- amorphous InZnO_x (In/Zn = 1/1), Zn atom (bonded to 4 O; 2.62 Å from the defect) at interstitial H (charge -1; as a hydroxyl; nearest metals Zn at 2.5 Å, Zn at 2.6 Å, Zn at 2.7 Å, In at 2.9 Å and Zn at 3.2 Å): LAK on r²SCAN geometries (remark: such values missed their lab check; a learned potential made the glass; it may ionize in a larger cell; metals trap two of the electrons, and in HSE06 such forms are almost never as stable as charge +1) ⁶⁷Zn quadrupole coupling constant (C_Q) 16.1 MHz
- the gas-phase protolysis Sn(CH3)4 + CH3CH2OH → Sn(CH3CH2O)(CH3)3 + CH4: ωB97X-D3(BJ) length of the newly formed Sn–O bond in the first product 1.98 Å, Mayer bond index for the Sn-O bond formed in the first product 0.82, Hirshfeld charge q(Sn) in the first product 0.58 e, length of the newly formed H–C bond in the second product 1.10 Å, Mayer bond order of the second product's new hydrogen–carbon bond 1.00
- single Al adatom at a B-type step on Al(111) with Mn in every other edge site: transition-state theory on PBEsol (remark: the same calculation in r2SCAN+rVV10 missed its lab check on barriers; the added element's arrangement is assumed; only a scale, as the barrier is under 3 kT) jump rate per path over the step edge to the lower terrace at 25 °C 8.7e+11 s⁻¹, jump rate per path over the step edge to the lower terrace at 100 °C 8.8e+11 s⁻¹, jump rate per path over the step edge to the lower terrace at 250 °C 8.9e+11 s⁻¹, jump rate per path over the step edge to the lower terrace at 400 °C 8.9e+11 s⁻¹
- low-k organosilicate glass (SiCOH) with a 1:1 CH3:Si ratio (Si22C22O33H66 supercell), reaction Si-CH3 + H2S → Si-SH + CH4 of one molecule with one Si-CH3 bond, scission of one 1.84 Å bond chosen for its low-lying transition state, with 3 O and 1 C around the attacked silicon and 3 H and 1 Si around the leaving carbon, whose other bonds lie 111°, 111° and 112° from it: r²SCAN+rVV10 (remark: barely checked against measurements; the glass is a bond-switching model; probably about 0.2 eV too low, to judge by coupled cluster on molecules) transition-state energy relative to the gas-phase molecule and pristine glass 1.86 eV, reaction barrier measured from the molecule's most stable state beside the bond 2.30 eV
- the intermediate in the aqueous oxidation of the Si-Si bond of SiH(OH)2-SiH3 (a cluster model of silicon) by ClO⁻, 3 further explicit waters, etchant at 1 mol/L, multistep oxidation; at this point: adduct: B3LYP-D4/C-PCM Si–Si distance to the leaving group 2.381 Å
- fluorinated (-111) facet of m-HfO2 carrying 18.3 F per square nanometre, reaction Hf* + 4 F* + en(g) → Hf vacancy + HfF4(en)(g) (en = ethylenediamine) at a top Hf atom (originally bonded to 6 F; already out on the surface, 6.3 Å from its lattice site), 1.31 nm² supercell with the surface rebuilt: ωB97M-V//r²SCAN+rVV10 (remark: not checked against measurements; the surface has many rebuilt forms, and lower ones may exist; the surface is metastable, as it has a lower form) overall reaction energy per atom removed 0.56 eV
- OH-terminated α-cristobalite SiO2(101), 4.9 single SiOH/nm², reaction O-Ni(dmap)* + H2O → O-Ni(OH)* + Hdmap (co-reactant's ligand exchange; following O-H* + Ni(dmap)2 → O-Ni(dmap)* + Hdmap; the grafted Ni is bonded to one O of the surface; dmap = 1-dimethylamino-2-propoxo), A = 1.63 nm² per surface cell: r²SCAN+rVV10 (remark: this method missed its lab check on barriers; a higher saddle may lie on the way; the reference surface isn't in its lowest form; the reference surface relaxed to a lower form) energy barrier measured from the adsorbed state 0.54 eV, relative energy of the transition state (zero = separated reactants) -0.31 eV, reverse barrier height with respect to the products in their adsorbed state 0.03 eV, E_a,overall incl. desorption (largest energy increase from any state to a later one) 2.09 eV
- the aqueous cleavage of the Si-C bond of Si(OH)-CH2 at a corner of the cage Si4(CH2)6, whose other corners bear H (a cluster model of SiC) by water, 3 further explicit waters, in pure water, dissociative path: r²SCAN-D4/SMD//B3LYP-D4 (remark: this method missed its lab check) activation free energy at 25 °C (largest rise from the reactants or any earlier minimum) 182.8 kJ/mol, log10 of the pseudo-first-order Eyring rate constant per bond in s⁻¹ at 25 °C in pure water -19.2
- isolated Hf adatom on an unsupported 1T-HfS2 monolayer: rev-vdW-DF2 (remark: such values missed their lab check) ε(2+/+) − E_v 0.41 eV, E_c − ε(2+/+) 0.82 eV, defect level ε(+2/+1) with respect to the vacuum level -6.11 eV, ε(+/0) − E_v 0.70 eV, E_c − ε(+/0) 0.53 eV, defect level ε(+1/0) with respect to the vacuum level -5.82 eV
- TiAl3 in I4/mmm, vacancy-mediated migration of Y, substituting for Al, as a complex with a vacant Al site: r2SCAN (remark: this method missed its lab check) diffusion activation energy at constant vacancy concentration 1.14 eV
- Mn at the Σ3 (112)[1-10] symmetric tilt grain boundary in fcc Rh, substituting for Rh, 5.65 solute atoms per nm²: PBEsol (remark: the solute's site lies off the boundary plane) Mn solute magnetic moment 2.96 Bohr magnetons
- amorphous InGaO_x (In/Ga = 3/1), O atom (neighbours Ga at 2.02 Å (which has 5 O), In at 2.19 Å (5 O), In at 2.30 Å (6 O), In at 2.37 Å (6 O)), melt-quench model no. 6, without defects: r²SCAN ΔSCF (remark: not checked against measurements; a learned potential made the glass) XPS chemical shift ΔE_b of the O 1s level relative to its mean in the defect-free film 0.19 eV
- AlN(10-10), with one NH2 on each top Al and one H on each top N, after replacing 4.3 NH2 per nm² by Br, reaction NH2(surface) + HBr(g) → Br(surface) + NH3(g), 0.93 nm² cell: (RPA+rSE)@PBEsol//r²SCAN+rVV10 (remark: not checked against measurements) ΔE_r averaged over coverage from 0 to this value -0.86 eV
- wurtzite BeO in P6_3mc, Pt substituting for Be (PtBe): r2SCAN shortest Pt–O bond length, q = +3 1.89 Å, off-center displacement of Pt (charge state +3) 0.30 Å, shortest Pt–O bond length, q = +1 1.97 Å, off-center displacement of Pt (charge state +1) 0.32 Å, shortest Pt–O bond length, q = -1 2.08 Å, off-center displacement of Pt (charge state -1) 0.10 Å
- the reaction CH2CNCH2* → CH2NCCH* + H* on Al/Cu-terminated η2-CuAl(001) (axes b < c < a): harmonic transition-state theory on rev-vdW-DF2 (remark: this method missed its lab check on barriers) log₁₀ of the forward rate constant k_f (s⁻¹) at 200 °C -2.6, log₁₀ of the forward rate constant k_f (s⁻¹) at 300 °C 0.3, log₁₀ of the forward rate constant k_f (s⁻¹) at 400 °C 2.4, log10 of the reverse rate constant in s⁻¹ at 300 °C, per site at unit coverages 2.2
- Ni in Fm-3m, free-standing (111) slab, 1.2 nm thick,, thickness of 6 atomic planes: RPBE on rescaled PBEsol geometries (remark: this method missed its lab check on elements' work functions) electron work function 4.83 eV